{"formula": "ferroelectric LiNbO3", "sg": "R3c", "case": "Ge substituting for Nb, 1 in 8", "xc": "BLYP", "total spin moment ms of the cell [Bohr magnetons]": 0.999, "largest local magnetic moment (spin contribution) [Bohr magnetons]": 0.206}
{"formula": "Hg₂K₂SO₃Cl₄", "sg": "P2₁/m, #11", "case": "S_Hg⁰ (next to 2 Cl), supercell size: 24 atoms", "xc": "DD-r²SCANH", "remark": "doubtful: the moment doesn't fit the electron count, so bands are partly filled on this k-mesh", "total spin moment ms of the cell [Bohr magnetons]": 1, "largest local magnetic moment (spin contribution) [Bohr magnetons]": 0.437}
{"formula": "Cd3AsI3", "sg": "Pm", "case": "Sn substituting for As, 1 in 4", "xc": "mTASK", "total spin moment ms of the cell [Bohr magnetons]": 0.988, "largest local magnetic moment (spin contribution) [Bohr magnetons]": 0.257}
{"formula": "SnKFBr₂", "sg": "P2₁/m, #11", "case": "v_Br⁰ (5-fold site), supercell size: 30 atoms", "xc": "optB88-vdW", "total spin moment ms of the cell [Bohr magnetons]": 1, "largest local magnetic moment (spin contribution) [Bohr magnetons]": 0.523}
{"formula": "CaBi2ZrO6", "sg": "R3", "case": "Sn substituting for Bi (site 2 of 2), 1 in 8", "xc": "r²SCAN", "total spin moment ms of the cell [Bohr magnetons]": 1, "largest local magnetic moment (spin contribution) [Bohr magnetons]": 0.196}
{"formula": "CaAs₂", "sg": "Pnma, #62", "case": "Ge_As (7-fold site), 1 out of 16", "xc": "GGA-PBEsol", "remark": "doubtful", "total spin moment ms of the cell [Bohr magnetons]": 0.403, "largest local magnetic moment (spin contribution) [Bohr magnetons]": 0.049}
{"formula": "AlInMgO₄", "sg": "Cm, #8", "case": "v_Al⁰ (4-fold site), supercell size: 28 atoms", "xc": "GGA-PBEsol", "total spin moment ms of the cell [Bohr magnetons]": 3, "largest local magnetic moment (spin contribution) [Bohr magnetons]": 0.646}
{"formula": "γ-Ni₂SiO₄", "case": "Nb_Ni, 1 out of 8", "xc": "GGA-PBEsol", "remark": "doubtful: the moment doesn't fit the electron count, so bands are partly filled on this k-mesh", "total spin moment ms of the cell [Bohr magnetons]": 11.12, "largest local magnetic moment (spin contribution) [Bohr magnetons]": 1.544}